DFT results

We ran vdW-DF3-opt2 on HfNiGe [F-43m, No. 216] and found that its hole effective mass mh* harmonically averaged over directions is 0.504 m_e. We ran PBEsol on Ba4TeSeH4 [Cmmm, No. 65] (remark: doubtful) and found that its hole effective mass mh* harmonically averaged over directions is 1.885 m_e. When a sheet of InAlSe3 [R3m, No. 160] (1 layer) is calculated with r2SCAN+D3(BJ), the hole effective mass mh* harmonically averaged over directions is 0.464 m_e. When Au2AlGaGe2Se8 [C2, No. 5] is calculated with PBEsol, the hole effective mass mh* harmonically averaged over directions is 0.196 m_e and the formation energy referenced to the I-4 phases of AuGaGeSe4 and AuAlGeSe4 is 0.033 meV per atom. We ran r2SCAN+D4 on Cd3Al2GaAs3Se3 [Cm, No. 8] and found that its hole effective mass mh* harmonically averaged over directions is 0.216 m_e. When Zn3Sn2SiO9 [C2, No. 5] is calculated with mBJ (remark: doubtful), the hole effective mass mh* harmonically averaged over directions is 2.207 m_e. When Zr4Au4Al3Ga [P-43m, No. 215] is calculated with LDA, the hole effective mass mh* harmonically averaged over directions is 0.263 m_e. When CdSbO2Cl [P2_1/m, No. 11] is calculated with PBEsol, the hole effective mass mh* harmonically averaged over directions is 1.117 m_e, the VRH shear modulus G is 19.31 GPa, the Hill-averaged Young's modulus is 52.00 GPa, the ν (Hill average) is 0.346 and the longitudinal sound velocity vl (polycrystalline) is 3.815 km/s. When a sheet of La2GeI2 [P-3m1] (3 layers) is calculated with rVV10 (remark: doubtful), the hole effective mass mh* harmonically averaged over directions is 0.320 m_e. We ran WC on Rh4BiP3S4 [R3, No. 146] and found that its hole effective mass mh* harmonically averaged over directions is 0.480 m_e and its median ħω of optical transitions is 2.883 eV. We ran vdW-DF-C09 on a sheet of AgNCO [P2_1/m, No. 11] (1 layer) and found that its hole effective mass mh* harmonically averaged over directions is 1.087 m_e. When nickel pyrovanadate [C2/m, No. 12] is calculated with r2SCAN+rVV10 (remark: doubtful), the hole effective mass mh* harmonically averaged over directions is 1.206 m_e. When Sn4Ge4SeS3Te4 [Cm, No. 8] is calculated with rev-vdW-DF2, the hole effective mass mh* harmonically averaged over directions is 0.225 m_e and the formation energy referenced to the Pm phases of SnGeSTe and SnGeSeTe is 3.072 meV per atom. When a sheet of InSiS3 [C2/m] (1 layer) is calculated with PBEsol+D3(BJ), the hole effective mass mh* harmonically averaged over directions is 0.827 m_e. We ran r2SCAN on Zn2PAt [I-42d] and found that its hole effective mass mh* harmonically averaged over directions is 0.268 m_e. We ran r2SCAN+D3(BJ) on In2HfO5 [Cmcm, No. 63] and found that its hole effective mass mh* harmonically averaged over directions is 1.500 m_e.